[DFT (r2SCAN)] ordered TaNiIn0.5Ga0.5 in P-4m2: K0 = 170 GPa